{"formula": "BaAgPuSe₃", "sg": "No. 63", "xc": "r2SCAN+rVV10", "other spins edge below the valence band top [eV]": 1.04, "other spins edge above the conduction band bottom [eV]": 0.78}
{"formula": "Sr₄Fe₃IrO₁₂", "sg": "No. 83", "xc": "r2SCAN+U", "other spins edge below the valence band top [eV]": 0.22, "other spins edge above the conduction band bottom [eV]": 0.14}